crystal	case	theory	remark	result
α-cristobalite SiO2(101) with 4.9 single silanols per nm²	band of the antisymmetric C-H stretch of CH3 bonded to N (the lower in wavenumber of 2 such; 6 modes per cell) at the reacting site after the step O-Mo(NMe2)3* → O-MoH(NMe2)2* + MeN=CH2 (earlier: Mo(NMe2)4 binds at O-H and loses NMe2 as HNMe2), 1.6 nm² cell	PBEsol	such values missed their lab check in r2SCAN+rVV10; the product may have lower forms	harmonic wavenumber (intensity-weighted mean) 2978 cm-1
Co(CO)4* → Co(CO)3* + CO* on N(CH3)2-precovered (2.6 nm⁻²) Co/Si-terminated CoSi(100)	supercell area of 1.17 nm²	optB88-vdW//rev-vdW-DF2	the same calculation in rev-vdW-DF2 missed its lab check on clean surfaces' barriers; the barrier may be too high, as the path starts above the reactants' lowest state; the saddle is mainly another motion than the bond's breaking; the clean surface's value is doubtful	energy of the transition state less that on the clean surface, both relative to the gas 0.47 eV